| Formula | Case | Functional | Remark | Result |
|---|---|---|---|---|
| a-SiO$_{2}$ slab with 4.1 surface OH per nm² | reaction [C2H3O2]* + Zr(NMe2)4 → NMe2* + [C2H3O2]Zr(NMe2)3 (Zr(NMe2)4 = tetrakis(dimethylamido)zirconium) at a full inhibitor layer of acetic acid (bound by AcOH + OH* → C2H3O2* + H2O; 3.4 per nm²), 10 Pa gas pressure, 1.45 nm² cell | transition-state theory on r²SCAN+rVV10 | not checked against measurements; one patch of a glass that a learned potential made; the slab has a lower form; with estimated vibrations | E$_{a}$,des of the gaseous product at 250 °C (Arrhenius) 0.87 eV; log10 of the pre-exponential of the product desorption step in s⁻¹ at 250 °C 21.1; common logarithm of k$_{des}$ in s⁻¹ for the volatile product at 250 °C 12.7 |
| a-Al$_{2}$O$_{3}$ slab with 7.2 surface OH per nm² | reaction Ru(chd)(CO)3 → Ru(chd)(CO)2* + CO (Ru(chd)(CO)3 = tricarbonyl(1,3-cyclohexadiene)ruthenium), 10 Pa gas pressure, 1.11 nm² cell | transition-state theory on optB88-vdW//r²SCAN+rVV10 | not checked against measurements; one patch of a glass that a learned potential made; other bonds change too; the slab has a lower form | E$_{a}$,des of the gaseous product at 250 °C (Arrhenius) 0.20 eV; common logarithm of k$_{des}$ in s⁻¹ for the volatile product at 250 °C 12.3 |